Calculated properties

crystal	symmetry	case	method	result
Bi2GaZr3Hf3	P-62m	Vac_Bi×, 27-atom supercell	DFT-r2SCAN	average outward movement of the atoms coordinating the defect site -0.045 Å; maximum host-atom displacement Δr_max 0.132 Å
PdK2S2(100) slab	Pbam	6.8 Å thick film	HISS	calculated energy band gap 2.7 eV
Ru3Rh3Co	R3m	(11-20) surface, 6.6 Å film	SOGGA	E_vac − E_F 4.4 eV
Sn4AuCo	-	thin (10-10)-oriented layer, thickness ≈ 8 Å, indexed as {211} in the underlying cubic cell	BEEF-vdW	D(E) averaged from about 0.2 eV below to about 0.2 eV above E_F 0.603 states/eV per atom